Computed values

* 4H-silicon carbide (P6₃mc), silicon–carbon complex (Si_C–C_Si), 4H polytype, charge +1, Cs symmetry, local vibrational mode: the 5th highest of 5, mostly of atoms other than the defect's C and Si, in a phonon gap: r2SCAN proportion of the vibrational mode's kinetic energy localised on one carbon atom 1.67 Å from the defect's carbon 0.22, proportion of the vibrational mode's kinetic energy localised on one carbon atom 1.66 Å from the defect's carbon 0.17, fractional contribution of a nearby carbon atom to the kinetic energy of the mode (greater of 2 such contributions) 0.09, squared amplitude of the normalized mass-weighted eigenvector on a nearby C atom (smaller value of 2 such atoms) 0.06, kinetic energy distribution (KED) fraction for the Si atom in the defect 0.02
* wurtzite GaN (P63mc), As on N's site next to Be on Ga's site, charge +1, Cs symmetry, local vibrational mode: the 5th highest of 7, in a phonon gap: r2SCAN (remark: the structure may be metastable in r2SCAN; the structure changed as it relaxed) fractional contribution to the kinetic energy of the mode from one nitrogen atom located 1.71 Å from the defect beryllium 0.40, fraction of the mode's kinetic energy on an N atom 1.70 Å from the defect's Be (larger fraction of 2 such atoms) 0.18, kinetic energy distribution (KED) fraction for the Be atom in the defect 0.12, kinetic energy distribution (KED) fraction for the more weakly contributing of 2 N atoms located 1.70 Å from the defect Be 0.09, mode KE fraction on one nearby Ga 0.03